DFT results

hybrid DFT (HSE06) run on CdHgZn2TeSe3 (space group #8) finished: enthalpy of formation = -0.64 eV/atom
MACE-MPA-0 (machine-learned potential) run on Cu3Cd (space group #221) finished: enthalpy of formation = 0.07 eV/atom
DFT (LDA) run on Au4Al3 (space group #139) (remark: doubtful: it includes the strain energy of another functional's geometry) finished: enthalpy of formation = -0.41 eV/atom
TM run on Zr3TaC (space group #221) finished: enthalpy of formation = -0.20 eV/atom
DFT-PBEsol run on La4NiAl3 (space group #25) finished: enthalpy of formation = -0.29 eV/atom
hybrid DFT (HSE06) run on Ta4CO3 (space group #221) (remark: doubtful: it includes the strain energy of another functional's geometry) finished: enthalpy of formation = -0.86 eV/atom
hybrid DFT (HSE06) run on BaPtAu4 (space group Cmmm) finished: enthalpy of formation = -0.51 eV/atom
hybrid DFT (HSE06) run on LaNi2Ga (space group #194) finished: enthalpy of formation = -0.54 eV/atom
PET-OMAD-S (machine-learned potential) run on AgAlSeTe (space group #9) finished: enthalpy of formation = -0.42 eV/atom
r2SCAN+rVV10 run on GeIBr2 (space group #12) finished: enthalpy of formation = -0.77 eV/atom
DFT (r2SCAN) run on Cu2ThSb2 (space group #164) finished: enthalpy of formation = -0.46 eV/atom
DFT-PBEsol run on ScHf5 (space group #189) finished: enthalpy of formation = -0.02 eV/atom
hybrid DFT (HSE06) run on ZrZnCoAl (space group #216) finished: enthalpy of formation = -0.25 eV/atom
hybrid DFT (HSE06) run on Sc3BiSe4Te2 (space group #8) (remark: doubtful: it includes the strain energy of another functional's geometry) finished: enthalpy of formation = -1.41 eV/atom
DFT (r2SCAN) run on Co4SnGe7 (space group P-43m) finished: enthalpy of formation = 0.02 eV/atom
rSCAN run on Au2CuSi (space group P4/mmm) (remark: doubtful: it includes the strain energy of another functional's geometry) finished: enthalpy of formation = 0.15 eV/atom